First-principles data

O-site vacancy in amorphous quaternary In–Ga–Zn–O, In:Ga:Zn = 1:3:2, realization no. 7 of the 168-atom cell, electron chemical potential at the CBM, atomic reference ½O2
functional: DFT-r2SCAN
remark: a learned potential made the glass; not checked against measurements
lowest formation energy plus long-range migration barrier (charge +2): 4.25 eV

clean Si(001)-2×1, with one Ga atom in the nearest like top site that isn't bonded to the site, reaction SiH3CH3(g) → SiH2CH3* + H* (dissociative adsorption) at the two atoms of one dimer (bare Si and bare Si), 2.36 nm² cell
functional: rev-vdW-DF2//r2SCAN+rVV10
remark: r2SCAN+rVV10 missed its lab check on barriers
activation barrier (from the adsorbed state): 0.32 eV
transition-state energy (relative to the separated reactants): -0.13 eV
reverse barrier: 2.03 eV

H-terminated Ge(001)-(2×1), band of the antisymmetric stretch of H bonded to two Ge (one mode per cell) at the reacting site after the step H* + H* → H2(g) (with both atoms from the first of two neighbouring top atoms that aren't dimerised (GeH-H and GeH-H); each site atom also has an outer H), supercell cross-section 2.6 nm²
functional: rev-vdW-DF2
remark: the product may have lower forms
harmonic wavenumber: 1485 cm-1

step in which adsorbed MoCl5 and adsorbed Zn react to give adsorbed MoCl4 and adsorbed ZnCl on Mo(110)
functional: optB88-vdW//rev-vdW-DF2
remark: this method puts whole depositions too far uphill
reaction energy (each species adsorbed separately): -0.82 eV

borosilicate glass with four B to 15 Si (modelled as Si30B8O72), reaction B-O + HF → B-F + H-O of one molecule with one B-O bond, at one 1.36 Å bond picked as typical, with the attacked B bonded to 3 O, and the leaving O to 1 B and 1 Si at an angle of 143° to the bond
functional: rev-vdW-DF2 on r2SCAN+rVV10 geometries
remark: the same calculation in r2SCAN+rVV10 missed its lab check on reaction energies; the glass is a bond-switching model
reaction energy (from the free gas and the empty glass, negative if favourable): -0.22 eV

hydroxylated tetragonal SrTiO3(001), SrO-ended, with 3.3 OH that bridge two Sr and 3.3 lattice OH per nm², etch step *Sr + *OH + HF(g) → *Sr-F + H2O(g) (HF turning OH into H2O, with its F going to Sr), 1.21 nm² cell
functional: ωB97M-V//r2SCAN+rVV10
remark: not checked against measurements; a better way to the gas may need less; no saddle was found; the surface is metastable, as it has a lower form
overall barrier (largest rise from any state to a later one, desorption included): 1.30 eV

the reactant complex of the gas-phase ligand exchange Cu(iPr-amd) + SiH2Cl2 → CuCl + SiH2ClN(C(CH3)(NCH(CH3)2))(CH(CH3)2), singlet; iPr-amd: N,N'-diisopropylacetamidinate
functional: PBE0-D3(BJ)//ωB97X-D3(BJ)
remark: not checked against measurements
enthalpy at 298 K relative to the separated reactants: -99.9 kJ/mol

free-standing wurtzite (P6_3mc) AlN(0001) slab with 6 cation layers, 2 each of Cl⁻ and H⁺ adsorbed on the positive and negative surfaces, respectively, per 2×2 cell of 33 Å²
functional: one-shot HSE06 on r2SCAN+rVV10 orbitals and geometries
remark: this method missed its lab check; sensitive to the arrangement of H; the k-mesh can miss a band edge
ionisation energy (from the bulk band edge, polarization's positive face): 6.82 eV
ionisation energy (from the bulk band edge, polarization's negative face): 7.91 eV